DFT results

interstitial O solute at an asymmetric Σ23 40.5° grain boundary in bcc Mo with (5 -14 3)/(-5 -13 6) boundary planes, site ranked 27 of 86 by stability with a machine-learned interatomic potential (1 = most stable), 0.66 solute atoms/nm² / RPBE (remark: not checked against measurements) / segregation energy, E_seg = E(segregated) − E(most stable site in bulk Mo) -1.88 eV